Calculated properties

When CaMnB2O5 in P21/c is calculated with r2SCAN+U, the G is 45 GPa and the modulus of elasticity is 118 GPa.

When Hf2TiC2 in C2/m is calculated with r2SCAN+rVV10, the G is 135 GPa and the modulus of elasticity is 327 GPa.

When V3MoC in C2/m is calculated with PBEsol, the G is 110 GPa and the modulus of elasticity is 285 GPa.

When MgFeSiO4 in Pnma, #62 is calculated with r2SCAN+U, the G is 59 GPa and the modulus of elasticity is 155 GPa.

We ran r2SCAN on Ni5Si3 in P63/mcm, #193 and found that its G is 65 GPa and its modulus of elasticity is 174 GPa. In experiments on Ni5Si3 (phase not stated), the Young's modulus is 176.58 GPa.

When Na5TlF8 in Immm, #71 is calculated with r2SCAN+rVV10, the G is 20 GPa and the modulus of elasticity is 49 GPa.

We ran r2SCAN on SrCu2O2 in I41/amd and found that its G is 29 GPa and its modulus of elasticity is 79 GPa.

When TiAl3-type TaPd3 is calculated with r2SCAN, the G is 93 GPa and the modulus of elasticity is 245 GPa.

When sodium monosilicide (NaSi) in C2/c, #15 is calculated with r2SCAN+rVV10, the G is 13 GPa and the modulus of elasticity is 32 GPa.

When Zr4C2O in C2/m, #12 is calculated with r2SCAN+rVV10, the G is 111 GPa and the modulus of elasticity is 275 GPa.

We ran r2SCAN on CoHg8As7P8 in P1, #1 and found that its G is 12 GPa and its modulus of elasticity is 32 GPa.

We ran r2SCAN on Ca6MgAg2 in Immm and found that its G is 11 GPa and its modulus of elasticity is 29 GPa.

When thenardite (disodium sulfate) in Fddd, #70 is calculated with r2SCAN, the G is 25 GPa and the modulus of elasticity is 64 GPa. Measurements on Na2SO4 (Fddd) find a shear modulus of 22.3 GPa (thenardite, single crystal, 298 K, isotropic average).

We ran r2SCAN on Pd3In7 in Im-3m, #229 and found that its G is 43 GPa and its modulus of elasticity is 111 GPa.

We ran r2SCAN+U on Ba16Co15GaO48 in P-1, #2 and found that its G is 30 GPa and its modulus of elasticity is 81 GPa.

When TiPd3Al in Cmcm is calculated with r2SCAN, the G is 39 GPa and the modulus of elasticity is 108 GPa.

We ran r2SCAN on FePt4 in I4/m, #87 and found that its G is 76 GPa and its modulus of elasticity is 208 GPa.

When Fe6Ga2Al in C2/m is calculated with r2SCAN, the G is 65 GPa and the modulus of elasticity is 170 GPa.

When In4As3N in P-43m, #215 is calculated with r2SCAN, the G is 29 GPa and the modulus of elasticity is 77 GPa.

We ran r2SCAN on LuTiSi in P4/nmm and found that its G is 64 GPa and its modulus of elasticity is 159 GPa.

We ran r2SCAN on Nb4SiB in P4/mcc, #124 and found that its G is 135 GPa and its modulus of elasticity is 335 GPa.

When Fe11Si5 in I4/mmm, #139 is calculated with r2SCAN, the G is 113 GPa and the modulus of elasticity is 293 GPa.

When orthorhombic perovskite lanthanum scandium oxide is calculated with r2SCAN+rVV10, the G is 88 GPa and the modulus of elasticity is 225 GPa.

When 1T-platinum(IV) selenide is calculated with r2SCAN+D4, the G is 28 GPa and the modulus of elasticity is 69 GPa.

When Mn3Si2Se6 in P-31c, #163 is calculated with r2SCAN+rVV10, the G is 30 GPa and the modulus of elasticity is 75 GPa.

When Sc2V2O7 in C2/m, #12 is calculated with r2SCAN+U, the G is 55 GPa and the modulus of elasticity is 147 GPa.

We ran r2SCAN on Sr3Nb4O12 in Im-3 and found that its G is 106 GPa and its modulus of elasticity is 266 GPa.

When LiSrPd2As2 in P-3m1, #164 is calculated with r2SCAN, the G is 33 GPa and the modulus of elasticity is 87 GPa.

We ran r2SCAN on TiNb2C2 in C2/c, #15 and found that its G is 100 GPa and its modulus of elasticity is 259 GPa.

When Ca8La8Co7RhNb8O48 in P1 is calculated with r2SCAN+U, the G is 65 GPa and the modulus of elasticity is 171 GPa.

When CuAsTe in Pnma, #62 is calculated with r2SCAN, the G is 23 GPa and the modulus of elasticity is 62 GPa.

We ran r2SCAN on LaYBi in P4/nmm and found that its G is 28 GPa and its modulus of elasticity is 71 GPa.